Calculated properties

crystal  space group  functional  remark  incompressibility [GPa]
monoclinic In$_{3}$GaTe$_{2}$SeS  Cm, monoclinic  PET-OMat-S+D3(BJ) (machine-learned potential)  -  24
trigonal NbTi$_{5}$C$_{6}$  P$\bar{3}$m1, trigonal  DFT-HSE06  -  285
hexagonal CaIrP  P$\bar{6}$m2, hexagonal  PET-OMat-S (machine-learned potential)  -  103
monoclinic Ca$_{3}$Pd$_{6}$Sn$_{2}$Pb  C2/m, monoclinic  MACE-MPA-0 (machine-learned potential)  -  34
CaAsN  P21/m  DFT-HSE06  -  66
cubic InNiSn  F$\bar{4}$3m, cubic  DFT-PBEsol  -  94
hexagonal Hf$_{2}$N$_{2}$Se  P6$_{3}$/mmc, hexagonal  PET-OMAD-S (machine-learned potential)  -  163
Pb3HgSeTe3  Amm2  PET-MAD-S 1.6 (machine-learned potential)  -  24
monoclinic SrNb$_{2}$O$_{6}$  C2/m, monoclinic  MACE-MPA-0+D3(BJ) (machine-learned potential)  -  90
cubic Sr$_{2}$LaFeO$_{6}$  Fm$\bar{3}$m, cubic  MACE-MPA-0 (machine-learned potential)  not the ground state  113
Ag2GaBSe4  I-4  PET-OMAD-S (machine-learned potential)  -  67
orthorhombic Ag$_{2}$Se  Pnma, orthorhombic  PET-OMAD-S (machine-learned potential)  -  72
orthorhombic TaNbAsP  Pmm2, orthorhombic  DFT-PBEsol  -  197
HfNbC2  Pmmn  PET-OMAD-S (machine-learned potential)  -  253
InAl2P2N  P3m1  PET-OMAD-S (machine-learned potential)  -  93
ScPdSn  F-43m  DFT (LDA)  -  114
tetragonal Sc$_{4}$In$_{2}$O  I4/mmm, tetragonal  DFT-PBEsol  -  84
Cs2Ag2ThS4  C2/m  PET-OMat-S (machine-learned potential)  -  33
monoclinic Ti$_{2}$SiGe  P2/m, monoclinic  DFT-HSE06  -  130
tetragonal Hg$_{2}$SnSiP$_{4}$  I$\bar{4}$, tetragonal  PET-OMat-S (machine-learned potential)  -  62
Ti2MoAl5  Pmmm  PET-OMAD-S (machine-learned potential)  -  121
trigonal TaSn$_{2}$S$_{2}$Se$_{4}$  P3m1, trigonal  rVV10  -  37
tetragonal Ba$_{2}$SeH$_{2}$  I4/mmm, tetragonal  DFT-HSE06  -  36
tetragonal NbNiGe  P4/nmm, tetragonal  PET-OMat-S (machine-learned potential)  -  183